TmFe2O4 [C2/m]
functional: r²SCAN+U
largest spin moment within a sphere without 4f moments: 3.63 μB

Rb2Ho2NpSe6 [C2/m]
functional: r²SCAN+rVV10
largest spin moment within a sphere without 4f moments: 3.05 μB

ErTi2Ga4 [I4/mmm]
functional: DFT (r2SCAN)
largest spin moment within a sphere without 4f moments: 0.74 μB

Ho2Fe3Si5 [P4/mnc]
functional: DFT (r2SCAN)
largest spin moment within a sphere without 4f moments: 0.85 μB
mean spin splitting in the top 1 eV of filled states: 0.019 eV
mean spin splitting in the bottom 1 eV of empty states: 0.032 eV
largest spin polarisation of a current: 27 %
best other order less best altermagnet: 0.5 meV per magnetic atom

Dy3Ni13B2 [P6/mmm]
functional: DFT (r2SCAN)
largest spin moment within a sphere without 4f moments: 0.49 μB

SmCo3B2 [P6/mmm]
functional: DFT (r2SCAN)
largest spin moment within a sphere without 4f moments: 0.66 μB

orthorhombic Ba2ErCu3O7
functional: DFT (r2SCAN)
largest spin moment within a sphere without 4f moments: 0.43 μB

SmMn2Ge2 [I4/mmm]
functional: DFT (r2SCAN)
largest spin moment within a sphere without 4f moments: 3.59 μB

Tm3Fe4Ge4 [Immm]
functional: DFT (r2SCAN)
largest spin moment within a sphere without 4f moments: 2.62 μB
best other order less best altermagnet: -182 meV per magnetic atom

Tm2CrS4 [Pca21]
functional: DFT (r2SCAN)
largest spin moment within a sphere without 4f moments: 3.42 μB
mean spin splitting in the top 1 eV of filled states: 0.003 eV
mean spin splitting in the bottom 1 eV of empty states: 0.007 eV
best other order less best altermagnet: 0.8 meV per magnetic atom

Ba4ErRu3O12 [Cm]
functional: DFT (r2SCAN)
largest spin moment within a sphere without 4f moments: 1.29 μB

PrMnB4 [Pbam]
functional: DFT (r2SCAN)
largest spin moment within a sphere without 4f moments: 2.62 μB
best other order less best altermagnet: -9.1 meV per magnetic atom

Sr2ErCu2GaO7 [Ima2]
functional: r²SCAN+U
largest spin moment within a sphere without 4f moments: 0.59 μB
mean spin splitting in the top 1 eV of filled states: 0.008 eV
mean spin splitting in the bottom 1 eV of empty states: 0.004 eV
best other order less best altermagnet: 0.0 meV per magnetic atom

pyrochlore Dy2Tc2O7
functional: DFT (r2SCAN)
largest spin moment within a sphere without 4f moments: 1.70 μB
best other order less best altermagnet: -6.6 meV per magnetic atom

Sr2SmCu2TaO8 [P4/mmm]
functional: r²SCAN+U
largest spin moment within a sphere without 4f moments: 0.61 μB

Pr7Co6Al7 [P4/mbm]
functional: DFT (r2SCAN)
largest spin moment within a sphere without 4f moments: 1.28 μB
best other order less best altermagnet: -15 meV per magnetic atom